Ba6IrPtAu2 (R3) by LDA → mean density of states in a window of roughly ±0.4 eV centred on EF 0.662 states/eV per atom
Ag4AlGa3Te8 (P1) by r2SCAN → volume per atom 30 Å3/atom
columbite titanium dioxide, (110) facet, 3.5 Å thick layer by HSE06 → E_surf 0.7 J/m² [experiment: TiO2 (rutile, P42/mnm): mean surface energy = 2.2 J/m² (surface enthalpy)]
TaTi2SnS8 (C2/m), Vac_S[0] (site 2 of 4), supercell of 24 atoms by rev-vdW-DF2 → mean density of states in a window of roughly ±0.4 eV centred on EF 0.564 states/eV per atom
AgCu4F8 (C2/m), Vac_F[0] (site 1 of 3), supercell of 26 atoms by PBEsol+DMFT → largest local d moment surviving at long times in the paramagnet 0.977 Bohr magnetons, maximum equal-time d-shell moment 0.991 Bohr magnetons
Ga2Te5 (I4/m) by HSE06 → enthalpy of formation -0.3 eV per atom
In2Ga2Al3N7 (R3m), Si_Al (site 2 of 3), with 11.1% silicon by PBEsol → calculated widest DOS gap near the Fermi level EF 0.525 eV, calculated E_LUMO − E_HOMO 0.000 eV
ScAlSe2Te (Imm2) by HISS → volume per atom 25 Å3/atom
Ag2GaAl6 (C2/m), Ne_i[0], supercell of 27 atoms by HSE06 → mean density of states in a window of roughly ±0.4 eV centred on EF 0.285 states/eV per atom
magnesium germanide (P31m), Vac_Ge[0] (site 2 of 2), supercell of 27 atoms by r2SCAN → mean density of states in a window of roughly ±0.4 eV centred on EF 0.247 states/eV per atom
BaRuIrGe2 (I-4m2), (100) surface, 12.8 Å film by r²SCAN+SOC → work function φ 3.7 eV
calcium orthostannate (Imma), In_Sn, sublattice concentration 1/4 by LDA (remark: doubtful: the moment doesn't fit the electron count, so bands are partly filled on this k-mesh) → net spin magnetisation per cell 0.647 Bohr magnetons, maximum site-projected spin moment 0.079 Bohr magnetons
Ba2CaIn2Sb4 (C2/m), (010) facet, 7.7 Å thick layer by HSE06 → calculated energy gap 0.0 eV
Cd5Se2Te3 (Imm2), Te_Se[0], 30 atoms per supercell, pure elements as reference by r²SCAN+SOC (remark: doubtful: it includes the strain energy of another functional's geometry) → defect formation energy 0.4 eV
Ti4SnC2Se (P-6m2), (11-20) facet, 8.0 Å thick layer by r²SCAN+rVV10 → mean density of states in a window of roughly ±0.2 eV centred on EF 0.488 states/eV per atom
Rb2Ni3S4 (Fmmm), (110) facet, 10.0 Å thick layer by r2SCAN → work function φ 3.9 eV
MnSb2S4 (P-1), Cl_S (site 2 of 4), sublattice concentration 1/16 by r2SCAN (remark: not the ground state; doubtful: the moment doesn't fit the electron count, so bands are partly filled on this k-mesh) → calculated widest DOS gap near the Fermi level EF 0.913 eV, calculated E_LUMO − E_HOMO 0.000 eV [experiment: undoped MnSb2S4 (phase not stated): band gap = 1.0 eV (600 to 750 K, thermal gap, electrical conductivity)]
Ir2CoGa4 (R-3m), Rh_Ir, sublattice concentration 1/8 by GAM (remark: doubtful: it includes the strain energy of another functional's geometry) → substitutional energy -0.5 eV
Co3Al (Fm-3m) by HISS → calculated energy gap 0.0 eV
Mn2FePtNi2 (P4mm), (110) facet, 3.8 Å thick layer by PBEsol → mean density of states in a window of roughly ±0.2 eV centred on EF 0.807 states/eV per atom, spin polarization near EF -37.57 %, maximum site-projected spin moment 3.808 Bohr magnetons
Ti4Fe3Pd (P4/mmm), neutral Fe vacancy (site 3 of 3), 32-atom cell by TM → mean density of states in a window of roughly ±0.4 eV centred on EF 0.789 states/eV per atom, spin polarization near EF 18.13 %, net spin magnetisation per cell 2.573 Bohr magnetons, maximum site-projected spin moment 1.146 Bohr magnetons
TlCO2H (Pnna), (001) surface, 8.7 Å film by HSE06 → E_vac − E_CBM 2.8 eV
Co7Ni2 (P-31m), Vac_Ni[0], supercell of 27 atoms by mBEEF → mean density of states in a window of roughly ±0.4 eV centred on EF 0.850 states/eV per atom, spin polarization near EF -64.81 %, net spin magnetisation per cell 42.71 Bohr magnetons, maximum site-projected spin moment 1.950 Bohr magnetons
In2Al3Ga3Te4S4 (Cm) by rVV10 → energy relative to the composition-weighted average of InGa3Te2S2 and InAl3Te2S2 in their P3m1 forms -14.96 meV/atom